Simulation summary

Calculations on an O atom (neighbours Zn at 1.98 Å (which has 5 O), Zn at 2.02 Å (4 O), In at 2.11 Å (6 O), In at 2.40 Å (6 O)) in amorphous oxide of In and Zn in the atomic ratio 5:1 (defect-free, quenched sample 7, 1 eV broadening, energy scale calibrated to ZnO's measured peak) with r2SCAN with half a core hole (remark: not checked against measurements; a learned potential made the glass) yield an oxygen K-edge photoabsorption cross section at peak 1 of 4 of 1.04 Mb, an O K-edge XAS peak cross-section (peak 2 of 4) of 0.98 Mb, a maximum cross-section of the 3rd of 4 peaks in the O K-edge absorption spectrum of 0.93 Mb and a peak absorption cross section σ_peak at the oxygen K edge (4th peak out of 4) of 0.48 Mb.
Calculations on the reaction NH3(g) → N(surface) + 3/2 H2(g) on clean Mo(211) surface after uptake of 6.2 N atoms/nm² (0.97 nm² cell) with RPBE//r2SCAN+rVV10 (remark: r2SCAN+rVV10 missed its lab check; r2SCAN+rVV10's magnetism here may be an artefact) yield a mean energy change of the reaction on going from zero to this coverage of -0.32 eV.
With PBEsol with a finer k-mesh on r2SCAN+rVV10 geometries, we obtain for (111)-oriented polar orthorhombic HfO2 (space group Pca2_1) between short-circuited (0001)-oriented ruthenium electrodes (6 cation planes thick, hcp Ru strained to fit the film, abrupt single-domain model, polarization counted from cubic fluorite, with 1/2 O removed and 1/2 F added for each outermost cation at its top interface, polarized toward the top interface) (remark: not checked against measurements; includes any change in the interface's reconstruction) an energy change from the stoichiometric interface (relative to O2 and F2 at 0 K, uncorrected) of -0.05 eV per O replaced.
Calculations on the oxidative attack of H2O2 on the In–P bond of the In(OH)2(H2O)–PH2 cluster model of InP in water (1 further explicit water, etchant at 1 mol/L, multistep oxidation) with ωB97M-V/C-PCM//B3LYP-D4 (remark: this method missed its lab check; in ωB97M-V/SMD it lies below a neighboring minimum, so is no barrier from that side; includes the metal's uptake of water; the metal may hold too few waters) yield a ΔG(TS3, 2 H transfers) vs. separated reactants at 25 °C of -298.1 kJ mol⁻¹.